Simulation summary

| Formula | Space group | System | Functional | Remark | Result | experimental value |
|---|---|---|---|---|---|---|
| MnFeCo₂Ni₄ | Pmm2 | - | DFT-LDA | - | DOS near EF (about ±0.2 eV) 1.157 states/eV per atom; near-EF spin polarization -5.03 %; maximum site-projected spin moment 2.744 μB | - |
| In₂Te₃ | - | nanosheet | GGA-PBE | - | DOS near EF (about ±0.2 eV) 0.382 states/eV per atom | - |
| GeTa4C4Sn | P3m1 | - | LAK | - | DOS near EF (about ±0.2 eV) 0.259 states/eV per atom | - |
| PNbC2 | P63mc | - | r2SCAN meta-GGA | - | DOS near EF (about ±0.2 eV) 0.658 states/eV per atom | - |
| Hf6BiSb | P-6m2 | on the lattice of Sc6BiSb | GGA-PBE | doubtful: the average over energy may be far from the value at the Fermi level itself, and can even change the other way | DOS near EF (about ±0.2 eV) 1.223 states/eV per atom | - |
| face-centered cubic Sc | - | - | SCAN | - | DOS near EF (about ±0.2 eV) 1.841 states/eV per atom; average Fermi velocity 2.800 10⁵ m/s | - |
| gupeiite (Fe₃Si) | - | - | RPBE | - | DOS near EF (about ±0.2 eV) 0.677 states/eV per atom; average Fermi velocity 2.899 10⁵ m/s; near-EF spin polarization -16.04 %; maximum site-projected spin moment 2.555 μB | ordered moment 2.2 μB (D0_3 (AlFe3 type), for Fe, 0 K, C site) |
| Ta2Si | I4/mcm | - | optB88-vdW | - | DOS near EF (about ±0.2 eV) 0.570 states/eV per atom | - |